First-principles data

When the reaction O-H* + Co(acac)2 → O-Co(acac)* + Hacac (first ligand exchange) on α-cristobalite SiO2(101) surface with a single-silanol density of 4.9 nm⁻² (1.63 nm² supercell) is calculated with RPBE//r2SCAN+rVV10 (remark: not checked against measurements; a structure isn't fully relaxed), the energy of adsorption before reaction, with negative values for bound states is 0.53 eV, the reaction energy from separated reactants to separated products is 0.74 eV, the energy change from the separated reactants to the separated products, at the energetically preferred site found is 0.39 eV and the reaction energy from separated reactants to adsorbed products, before desorption is 1.01 eV.
We ran rev-vdW-DF2//r2SCAN+rVV10 on the reaction SnH4(g) → SnH3* + H* (dissociative adsorption) at the two atoms of one dimer (bare Si and bare Si) on clean Si(001)-2×1 (2.36 nm² cell) (remark: not checked against measurements) and found that its energy of adsorption before reaction, with negative values for bound states is -0.67 eV.
When the etch step (*Ge)2(*GeH)Ge• + C2F6(g) → (*Ge)2(*GeH)GeF + CF3(CF2)(g) (the dangling bond taking F from C2F6) on Ge(100)-(2×1):H with one H per dimer atom (cell area 1.28 nm²) is calculated with HSE06-D3(BJ)//r2SCAN+rVV10 with a ωB97M-V cluster correction (remark: not checked against measurements), the energy change on adsorption of the intact reactant (negative if bound) is -0.21 eV, the reaction energy from separated reactants to separated products is 0.61 eV, the reaction energy from separated reactants to adsorbed products is 0.36 eV and the energy required to desorb the volatile reaction product is 0.25 eV.
When the etch step (*N)3Si(NH2) + HCl(g) → (*N)2SiCl(NH2) + *NH (HCl breaking the Si-N back bond) on amorphous Si3N4 with 4.3 NH2 and 4.3 NH per nm² (initial first coordination shell of one Si: four N neighbors at 1.73, 1.73, 1.79, 1.79 Å, in-plane cell area 1.16 nm²) is calculated with r2SCAN+rVV10 (remark: not checked against measurements; a proton is already shared or passed in the adsorbed state; one patch of a glass that a learned potential made; one site of one small amorphous model; the surface is metastable, as it has a lower form), the energy of adsorption before the reaction step (negative if bound) is -1.34 eV.